PBEsol ΔSCF on r2SCAN+rVV10 geometries predicts that a surface Hf atom (bonded to 3 O and 3 F, and to C of the adsorbate; 2.7 Å below the adsorbate-free surface's top heavy atom) beside intact adsorbed CO on am-HfO2 with a surface F concentration of 6.7 at./nm² (adsorbed at a surface density of 0.84 × 10¹⁴ per cm²) (remark: its lab check passed, but had no case like this; one small patch, and a learned potential made the glass; the surface is metastable, as it has a lower form; less sure for a transition metal in a compound) has a Hf 4f7/2 core-level shift with respect to the substrate line of 0.73 eV.